First-principles data

Formula  Space group  System  Functional  Remark  Result
TiPt3Se6Te2  P3m1  in the HfPt3Se6Te2 lattice  rev-vdW-DF2  -  net magnetization 0.01 Bohr magnetons per atom
CaPd2SiP  I4mm  -  MS0  doubtful: it includes the strain energy of another functional's geometry  formation energy from the elements -0.81 eV atom⁻¹
CSe2 (carbon diselenide)  Pa-3  under 1 GPa  rVV10  -  m_e* 1.50 mₑ
CaAuZn3  I4mm  -  PBEsol  without LO-TO splitting  highest Γ-point phonon frequency 201 1/cm